Simulation summary

bare non-crystalline InGaZnO4, surface Ga atom (bonded to 3 O, and to C of the adsorbate; 1.9 Å below the adsorbate-free surface's top heavy atom) beside intact adsorbed hexafluorobutadiene, θ = 0.86 nm⁻² | HSE06 ΔSCF on r²SCAN+rVV10 geometries (remark: its lab check passed, but had no case like this; one small patch, and a learned potential made the glass; a bond of the surface opens) | XPS chemical shift of Ga 2p3/2 from the substrate component -0.18 eV